Computed values

| formula | symmetry | measured | theory | remark | ΔHf [eV/atom] |
|---|---|---|---|---|---|
| rhombohedral CdSnSTe | R3m | - | GGA-PBEsol | - | -0.4 |
| trigonal Ga4Al4P5As3 | P3m1 | - | r2SCAN meta-GGA | - | -0.6 |
| chalcopyrite AgGaTe2 | - | formation enthalpy = -119.6 kJ/mol, or -0.3099 eV/atom (298 K, EMF) | PET-MAD-S 1.6 (machine-learned potential) | - | -0.4 |
| rhombohedral Zr3NO | R-3 | - | SevenNet-0 (machine-learned potential) | - | -1.7 |
| Hf2STe3 | P-3m1 | - | DFT-LDA | doubtful: it includes the strain energy of another functional's geometry | -1.0 |
| monoclinic K2CdGeSe3S | P2 | - | r2SCAN meta-GGA | - | -1.0 |
| MoNiB2 | Pnma | - | r2SCAN meta-GGA | - | -0.4 |
| tetragonal TlAgSe | P4/nmm | TlAgSe (phase not stated): formation enthalpy = -75.8 kJ/mol (298 K, EMF) | DFT-LDA | - | -0.2 |
| monoclinic Bi4P3Se | Pm | - | DFT-LDA | - | 0.1 |
| rhombohedral MgY2SiO6 | R-3 | - | RPA@r²SCAN | - | -3.5 |
| ZrAl2 | P6222 | ZrAl2 (P63/mmc): formation enthalpy = -40.8 kcal/mol (298 K) | GGA-PBEsol | - | -0.1 |
| trigonal Sc3Y4BN8 | P3m1 | - | PET-OMAD-S (machine-learned potential) | - | -1.4 |